First-principles data

r2SCAN predicts that a (110) film of ThSiO4 (about 13 Å thick) has a calculated VBM–CBM gap of 4.82 eV.
PBEsol gives a (1 1 0)-oriented surface of Mn2IrAu (P4/mmm, tetragonal) (film thickness 5.9 Å) (remark: not the ground state) a calculated VBM–CBM gap of 0.00 eV.
HSE06 predicts that a (1 1 1)-oriented surface of Cu2O (Pn-3m, cubic) (film thickness 7.5 Å) has a calculated VBM–CBM gap of 1.90 eV. Experiment gives bulk Cu2O (cuprite, Pn-3m) a band gap of 2.17 eV.
LDA predicts that a (11-20)-oriented surface of ordered AlP0.5As0.5 (P3m1, trigonal) (film thickness 5.9 Å) has a calculated VBM–CBM gap of 1.06 eV.
PBE predicts that Ta2Nb2CN3 (Cmm2) has a calculated VBM–CBM gap of 0.00 eV.
vdW-DF-cx gives a (1 1 0)-oriented surface of B2 TiRu (Pm-3m, cubic) (film thickness 12.9 Å) a calculated VBM–CBM gap of 0.00 eV. In experiments on bulk TiRu (B2, Pm-3m), the band gap is 0 eV (a metal, no gap).
HSE06@PBE gives a (1 1 0)-oriented surface of GaAs (film thickness 12.2 Å) a calculated VBM–CBM gap of 1.46 eV. When bulk GaAs (F-43m) is measured, the band gap is 1.42 eV (300 K).
HSE06+D3(BJ) gives phenacite-type Ge3N4 a calculated VBM–CBM gap of 3.23 eV.